DFT results

PET-MAD-S 1.6 (machine-learned potential) gives MgBaAsCl (space group P4/nmm, no. 129) (remark: without LO-TO splitting) a highest phonon wavenumber at q = 0 (without LO–TO splitting) of 293 cm^-1.